Task: estimate the N12 result for substitutional Hg on the Ag site (site 1 of 2) in monoclinic Ag3F8 [P2_1/c] (16.7% Hg-doped).
Answer: mean density of states in a window of roughly ±0.4 eV centred on EF 0.306 states/eV per atom

Q: What does DFT-r2SCAN give for substitutional N on the C site (site 4 of 8) in trigonal TiSi7C8 [P3m1] (4.17% N-doped) (remark: doubtful)?
A: The total spin magnetic moment of the cell is 0.999 μ_B and the highest spin moment of any atom is 0.205 μ_B.

Q: What does WC give for cubic Mg2SiSe4 [Fd-3m] (remark: doubtful: the gap is so narrow that the bands may be crossed or inverted)?
A: The calculated band gap is 0.06 eV.

Q: What does PBEsol+DMFT give for tetragonal Ba2AgCuO4 [P4/mmm]?
A: The largest local d moment surviving at long times in the paramagnet is 0.013 μ_B, the largest instantaneous d-electron local moment is 0.364 μ_B and the quasiparticle mass enhancement 1/Z is 1.003.